DFT results

Compound  Symmetry  System  Method  non-dissociative H2 adsorption energy with the r2SCAN functional [eV]
(110) WNi2 surface  Immm  -  r²SCAN  -0.45
Lu3SeS2  P-3m1  (10-12) surface  r²SCAN  -0.14
(10-10) hexagonal InGaO3 surface  P6_3/mmc  -  r²SCAN  -0.14
(110) TiSnO4 surface  P-42_1m  -  r²SCAN  -0.18